MoReS4 (P-6m2), on the lattice of MoReSe4 by rev-vdW-DF2 -> density of states within about 0.2 eV of the Fermi level 0.472 states/eV per atom
ReFeCoGe (F4̄3m) by DFT (r2SCAN) -> density of states within about 0.2 eV of the Fermi level 0.406 states/eV per atom, mean Fermi velocity 3.322 10⁵ m/s, spin polarisation near the Fermi level 83.61 %, shear modulus (Hill average) 57.34 GPa, Young's modulus (Hill average) 159.7 GPa, elastic constant C11 273.4 GPa